DFT results

According to r²SCAN + SOC, RhGa3 (#63) (r2SCAN cell and atomic positions, with b > c > a) has a resistivity–mean free path product for transport along a, constant-λ approximation of 20.8 ×10⁻¹⁶ Ω m², a b-axis ρ₀λ figure of merit in the constant-mean-free-path approximation of 14.6 ×10⁻¹⁶ Ω m², a (ρ₀λ)_c, constant mean free path of 14.7 ×10⁻¹⁶ Ω m² and a ρλ (constant λ, from direction-averaged σ) of 16.2 ×10⁻¹⁶ Ω m².
According to DFT (PBEsol), HfMo2 (#194) (at the r2SCAN equilibrium geometry) has a resistivity–mean free path product for transport along a, constant-λ approximation of 13.8 ×10⁻¹⁶ Ω m², a (ρ₀λ)_c, constant mean free path of 16.9 ×10⁻¹⁶ Ω m² and a ρλ (constant λ, from direction-averaged σ) of 14.7 ×10⁻¹⁶ Ω m².